Computed values

A Be_Zr center in monoclinic zirconia in P21/c, no. 14 (charge -1, spin 1/2, about C1 symmetry, nucleus: Zr with 7 O at 2.05 to 2.21 Å, 2.2 Å from the atom with the most spin) was studied in PBEsol on HSE06 geometries (remark: this charge is never the stable one; the isotropic part is numerically unsure by about 3 MHz; the isotropic part lacks core polarization), where its isotropic ⁹¹Zr hyperfine coupling a equals 11.3 MHz.
Within DD-PBE0 on HSE06 geometries, the Al_Zr-C_O complex in ordered Hf0.5Zr0.5O2 in Pc, no. 7 (polar orthorhombic phase, Hf and Zr in alternate (001) planes, charge 0, spin 1/2, on the O site with 1 Hf and 2 Zr at a mean 2.11 Å, about C1 symmetry, nucleus: Zr with 7 O at 2.11 to 2.29 Å, 3.09 Å from the atom with the most spin) (remark: the isotropic part is numerically unsure by about 3 MHz; the isotropic part lacks core polarization) is found to have an isotropic ⁹¹Zr hyperfine coupling a of -11.9 MHz.